Calculated properties

optPBE-vdW predicts that a Ti2SnO6(11-20) slab in P-31m, trigonal (film 10.0 angstroms in thickness) has an IP of 7.6 eV.
PBEsol+D3(BJ) gives the (11-20) surface of KBiSe2 in R3m (8.4 Å film) an IP of 4.4 eV.
r2SCAN+rVV10 predicts that a MgCuP(10-10) slab in P6_3mc, hexagonal (film 6.8 angstroms in thickness) has an IP of 4.5 eV.
PBEsol+D3(BJ) predicts that a nanosheet of AsSeCl in P2_1/m, monoclinic (2 ML) has an IP of 5.7 eV.
HSE12s+SOC predicts that an AgSbS(100) slab in Pnma, orthorhombic (film 18.5 angstroms in thickness) has an IP of 5.1 eV.
EV93 predicts that a Ga3Al2N3P2(11-20) slab in R3m, rhombohedral (film 5.1 angstroms in thickness) has an IP of 4.8 eV.
rev-vdW-DF2 predicts that an ordered MgGe0.5Si0.5N2(110) slab in Pmn2_1, orthorhombic (film 8.4 angstroms in thickness) has an IP of 4.8 eV.
HISS predicts that an ordered Sc0.2In0.6Ga0.2N(100) slab in Imm2, orthorhombic (film 6.9 angstroms in thickness) (remark: doubtful: the cells may differ in a second way, such as a distortion that only some of them made, so their differences needn't come from the stated change) has an IP of 5.8 eV.
MS1 predicts that a nanosheet of PdSeO3 has an IP of 4.9 eV.
DFT-LDA predicts that an ordered In0.2Ga0.8P0.4Sb0.6(11-20) slab in R3m, rhombohedral (film 8.4 angstroms in thickness) has an IP of 4.9 eV.
HSE predicts that a LaSnSbO6(11-20) slab in P312, trigonal (film 5.3 angstroms in thickness) has an IP of 8.1 eV.
HSE predicts that a hexagonal La2O3(10-11) slab (film 8.9 angstroms in thickness) has an IP of 3.0 eV.
GGA-PBEsol gives the (11-20) surface of Ga3BN2P2 in P3m1 (6.7 Å film) an IP of 5.3 eV.
r²SCAN predicts that a CsSnBi(10-10) slab in P6_3mc, hexagonal (film 4.0 angstroms in thickness) has an IP of 3.9 eV.
GGA-PBEsol predicts that a CdHg2SSe2(100) slab in Cmc2_1, orthorhombic (film 12.8 angstroms in thickness) has an IP of 5.6 eV.
r2SCAN+D3(BJ) predicts that a sheet of InGa2TeSe2 in Cm (1 layer) (remark: doubtful) has an IP of 5.4 eV.
r²SCAN gives the (010) surface of Ag2SnSe3 in Cmc21 (11.0 Å film) an IP of 5.7 eV.
r2SCAN+rVV10 gives an InCu3O2(110) slab in Cmce, orthorhombic (film 11.4 angstroms in thickness) an IP of 4.4 eV.
HSE12s predicts that a neutral Sn antisite on the Ti site (next to 4 S and 2 Se) in a sheet of TiSnS3Se (supercell size: 36 atoms) (remark: doubtful) has an IP of 6.6 eV.
HISS gives a nanosheet of UNI in P4/nmm, tetragonal (1-layer slab) an IP of 5.7 eV.
r²SCAN gives the (11-20) surface of Cd5SSeTe3 in R3m (8.9 Å film) an IP of 5.7 eV.
HSE gives a RbZnP(11-20) slab in P-6m2, hexagonal (film 12.2 angstroms in thickness) an IP of 3.8 eV.
HISS gives a neutral Se vacancy (site 1 of 3) in a sheet of WMoSSe3 (36-atom cell) (remark: doubtful) an IP of 6.1 eV.
HSE06@PBE predicts that a nanosheet of As2Se3 in C2/m, monoclinic (1-layer slab) has an IP of 5.3 eV.
MS-B86bl predicts that a SrS3(100) slab in Aea2, orthorhombic (film 10.1 angstroms in thickness) (remark: doubtful: this method may have relaxed the cell to another structure than the given one) has an IP of 4.8 eV.
TM predicts that a Pb4CdS5(001) slab in I4/m, tetragonal (film 8.8 angstroms in thickness) has an IP of 4.7 eV.
HSE gives a Na2ScO6I(11-20) slab in R-3, rhombohedral (film 8.2 angstroms in thickness) an IP of 7.2 eV.
r²SCAN predicts that a NaSnF2Br(010) slab in P2_1/m, monoclinic (film 4.0 angstroms in thickness) has an IP of 6.4 eV.
GGA-PBEsol predicts that a Pb2CdTe3(001) slab in Immm, orthorhombic (film 19.9 angstroms in thickness) has an IP of 4.4 eV.
r²SCAN predicts that a (110) thin film of ZrPtZnIn (thickness ~9 Å, Al replacing the outermost In atoms) has an IP of 4.4 eV.
r²SCAN predicts that an ordered Mg0.5Cd0.5Se(010) slab in Cm, monoclinic (film 10.6 angstroms in thickness) has an IP of 6.2 eV.
r2SCAN+SOC predicts that an ordered Ga0.2Al0.8P0.4As0.6(11-20) slab in R3m, rhombohedral (film 4.0 angstroms in thickness) has an IP of 6.0 eV.